MACE-MPA-0 (machine-learned potential) predicts that L10 AuAg [P4/mmm] (+1.5% uniaxial strain along [100]) has a strain energy of 0.842 meV per atom and a uniaxial stress (+ tensile, − compressive) of 0.953 GPa.
DFT (PBEsol) predicts that cubic Laves phase Fe₂Sc has a density of states within about 0.2 eV of the Fermi energy of 0.726 states/eV per atom, a degree of spin polarisation around E_F of 19.70 % and a highest spin moment of any atom of 1.565 μ_B.